Simulation summary

the second transition state in the aqueous cleavage of the Si-O bond of SiF3-OSi(OH)3 (a cluster model of SiO2) by water (helped by H2PO4⁻) (3 further explicit waters, etchant at 1 mol/L, associative path; at this point: H transfer) was studied in B3LYP-D4/C-PCM, where its Si-O distance (bond to the leaving group) equals 1.631 Å and its magnitude of the imaginary frequency equals 576 cm-1. the second transition state in the aqueous cleavage of the Si-O bond of Si(OH)3-OAl(OH)3⁻ (a cluster model of a silicate of Al) by F⁻ (3 further explicit waters, etchant at 1 mol/L, associative path; at this point: Si-O breaks and 2 H transfers) was studied in B3LYP-D4/C-PCM (remark: continuum solvation is poor at so high a charge), where its Si-O distance (bond to the leaving group) equals 2.255 Å and its magnitude of the imaginary frequency equals 162 cm-1. the Si(OH)₃–OSiF₃ molecule in water (unreacted, with the bond to be attacked shown as a dash) was studied in B3LYP-D4/C-PCM, where its Si-O distance (bond to the leaving group) equals 1.644 Å. gaseous Si(OSiH3)⁺ (singlet, cation of: (siloxo)silicon) was studied in ωB97X-D3(BJ), where its Si-O distance (center to ligand) equals 1.539 Å. the third transition state in the aqueous cleavage of the Si-O bond of Si(OH)3-OSi(OH)3 (a cluster model of SiO2) by water (helped by H3PO4) (3 further explicit waters, etchant at 1 mol/L, associative path; at this point: Si-O breaks and 2 H transfers) was studied in B3LYP-D4/C-PCM, where its Si-O distance (bond to the leaving group) equals 2.071 Å and its magnitude of the imaginary frequency equals 453 cm-1. Within B3LYP-D4/C-PCM, the first-formed intermediate in the aqueous reaction of HF₂⁻ with the SiO₂ model cluster Si(OH)₂F-OSi(OH)₃ that breaks the silicon–oxygen bond (3 further explicit waters, etchant at 1 mol/L, associative path; at this point: adduct) is found to have a Si-O distance (bond to the leaving group) of 1.664 Å. the second intermediate in the aqueous cleavage of the Si-O bond of Si(OSiH3)F2-OSiH3 (a cluster model of SiO2) by HF with HCl (3 further explicit waters, etchant at 1 mol/L, its parts already together, associative path; at this point: adduct) was studied in B3LYP-D4/C-PCM, where its Si-O distance (bond to the leaving group) equals 1.870 Å. the second TS in the aqueous Si-O bond-breaking reaction between HCl and the Si(OSiH₃)₂F-OSiH₃ cluster model of SiO₂ (3 further explicit waters, etchant at 1 mol/L, its parts already together, associative path; at this point: Si-O breaks and H transfer) was studied in B3LYP-D4/C-PCM, where its Si-O distance (bond to the leaving group) equals 2.289 Å and its magnitude of the imaginary frequency equals 146 cm-1. Within B3LYP-D4/C-PCM, the first transition state (TS1) along the pathway by which HF breaks the Si–O bond of Si(OSiH₃)(OH)₂-OSiH₃ (a cluster representing SiO₂) in water (4 further explicit waters, etchant at 1 mol/L, associative path; at this point: Si-F forms) is found to have a Si-O distance (bond to the leaving group) of 1.633 Å, a magnitude of the imaginary frequency of 148 cm-1, a Si-F distance (forming bond) of 2.263 Å and an angle between the forming bond and the bond to the leaving group of 83 degrees. Within B3LYP-D4/C-PCM, the second transition state in the aqueous cleavage of the Si-O bond of Si(OH)3-OH by F⁻ (3 further explicit waters, etchant at 1 mol/L, associative path; at this point: Si-O breaks and 2 H transfers) is found to have a Si-O distance (bond to the leaving group) of 2.150 Å and a magnitude of the imaginary frequency of 210 cm-1. the first transition state in the aqueous cleavage of the Si-O bond of Si(OSiH3)2(CH3)-OSiH3 (a cluster model of a low-k organosilicate) by water (helped by F⁻) (3 further explicit waters, etchant at 1 mol/L, associative path; at this point: Si-O forms) was studied in B3LYP-D4/C-PCM, where its Si-O distance (bond to the leaving group) equals 1.657 Å, its magnitude of the imaginary frequency equals 68 cm-1, its Si-O distance (forming bond) equals 2.188 Å and its angle between the forming bond and the bond to the leaving group equals 83 degrees. Within B3LYP-D4/C-PCM, the second intermediate in the aqueous cleavage of the Si-O bond of Si(OSiH3)2(OH)-OSiH3 (a cluster model of SiO2) by HF with H3O⁺ (3 further explicit waters, etchant at 1 mol/L, its parts already together, associative path; at this point: adduct) is found to have a Si-O distance (bond to the leaving group) of 1.991 Å, a Si-F distance (new bond) of 1.675 Å and an angle between the new bond and the bond to the leaving group of 176 degrees. the first intermediate in the aqueous cleavage of the Si-O bond of SiF3-OSiH3 (a cluster model of SiO2) by HF with HCl (3 further explicit waters, etchant at 1 mol/L, its parts already together, associative path; at this point: adduct) was studied in B3LYP-D4/C-PCM, where its Si-O distance (bond to the leaving group) equals 1.672 Å. Within B3LYP-D4/C-PCM, the third intermediate in the aqueous cleavage of the Si-O bond of SiF3-OSi(NH2)3 (a cluster model of silicon oxynitride) by HF (3 further explicit waters, etchant at 1 mol/L, associative path; at this point: adduct) is found to have a Si-O distance (bond to the leaving group) of 1.789 Å. the first TS in the Si-O bond-breaking reaction of OH⁻(aq) with the SiO₂ model cluster Si(OSiH₃)₃-OSiH₃ (3 further explicit waters, etchant at 1 mol/L, associative path; at this point: Si-O forms) was studied in B3LYP-D4/C-PCM, where its Si-O distance (bond to the leaving group) equals 1.674 Å, its magnitude of the imaginary frequency equals 157 cm-1, its Si-O distance (forming bond) equals 2.434 Å and its angle between the forming bond and the bond to the leaving group equals 177 degrees. Within B3LYP-D4/C-PCM, the second transition state in the aqueous cleavage of the Si-O bond of Si(OH)2-O in the ring Si(OH)2O(Si(OH)2O) (a cluster model of strained SiO2) by water (helped by H3PO4) (3 further explicit waters, etchant at 1 mol/L, associative path; at this point: H transfer) is found to have a Si-O distance (bond to the leaving group) of 1.728 Å and a magnitude of the imaginary frequency of 519 cm-1. Within ωB97X-D3(BJ), the gas-phase reaction SiCl(CH3)3 + Si(OH)2(OSiH3)2 → Si(CH3)3(OSi(OH)(OSiH3)2) + HCl (second reactant: a molecular model of a geminal silanol; surface modeled: silica) is found to have a Si-O distance (new bond in the first product) of 1.67 Å, a Si-O Mayer bond order (new bond in the first product) of 1.02, a Hirshfeld charge on the Si at the reaction site in the first product of 0.46 e, a H-Cl distance (new bond in the second product) of 1.28 Å and a H-Cl Mayer bond order (new bond in the second product) of 0.99. Within ωB97X-D3(BJ), the transition state of the gas-phase ligand exchange Cu(acac)2 + SiH3N(CH3)2 → Cu(N(CH3)2)(acac) + SiH3OC(CH3)(CHC(CH3)(O)) (doublet path; acac: acetylacetonate) is found to have a Si-O distance (forming bond) of 1.68 Å and a Si-O Mayer bond order (forming bond) of 0.94. the intermediate in the aqueous cleavage of the Si-O bond of Si(CH3)(OH)2-OSiH3 (a cluster model of a low-k organosilicate) by HCl (3 further explicit waters, etchant at 1 mol/L, its parts already together, associative path; at this point: adduct) was studied in B3LYP-D4/C-PCM, where its Si-O distance (bond to the leaving group) equals 1.945 Å, its Si-Cl distance (new bond) equals 2.310 Å and its angle between the new bond and the bond to the leaving group equals 174 degrees. the first transition state in the aqueous cleavage of the Si-O bond of Si-OH at a corner of the cage Si4O6, whose other corners bear H (a cluster model of SiO2) by HF (3 further explicit waters, etchant at 1 mol/L, associative path; at this point: Si-F forms) was studied in B3LYP-D4/C-PCM, where its Si-O distance (bond to the leaving group) equals 1.616 Å, its magnitude of the imaginary frequency equals 180 cm-1, its Si-F distance (forming bond) equals 2.344 Å and its angle between the forming bond and the bond to the leaving group equals 76 degrees. Within ωB97X-D3(BJ), the gas-phase reaction Si(OCH3)3(CH2CH2CH3) + HOSiH2OSiH2OH → Si(OCH3)2(CH2CH2CH3)(OSiH2OSiH2OH) + CH3OH (second reactant: a molecular model of a pair of neighbouring silanols; surface modeled: silica) is found to have a Si-O distance (new bond in the first product) of 1.62 Å, a Si-O Mayer bond order (new bond in the first product) of 1.17, a H-O distance (new bond in the first product) of 0.98 Å, a H-O Mayer bond order (new bond in the first product) of 0.91, a Hirshfeld charge on the Si at the reaction site in the first product of 0.53 e and a H-O distance (new bond in the second product) of 0.96 Å. Within B3LYP-D4/C-PCM, the second transition state in the aqueous cleavage of the Si-O bond of SiF3-OGe(OH)3 (a cluster model of SiGe's oxide) by HF2⁻ (3 further explicit waters, etchant at 1 mol/L, associative path; at this point: Si-F forms and 4 H transfers) is found to have a Si-O distance (bond to the leaving group) of 1.716 Å, a magnitude of the imaginary frequency of 72 cm-1, a Si-F distance (forming bond) of 2.293 Å and an angle between the forming bond and the bond to the leaving group of 84 degrees. the second transition state in the aqueous cleavage of the Si-O bond of Si(OSi(OH)3)2(OH)-OSi(OH)3 (a cluster model of SiO2) by F⁻ (3 further explicit waters, etchant at 1 mol/L, associative path; at this point: Si-O breaks) was studied in B3LYP-D4/C-PCM, where its Si-O distance (bond to the leaving group) equals 2.375 Å and its magnitude of the imaginary frequency equals 175 cm-1. the second intermediate in the aqueous cleavage of the Si-O bond of Si(CH3)(OH)2-OSiH3 (a cluster model of a low-k organosilicate) by HF with H3O⁺ (3 further explicit waters, etchant at 1 mol/L, its parts already together, associative path; at this point: adduct) was studied in B3LYP-D4/C-PCM, where its Si-O distance (bond to the leaving group) equals 1.954 Å, its Si-F distance (new bond) equals 1.685 Å and its angle between the new bond and the bond to the leaving group equals 171 degrees.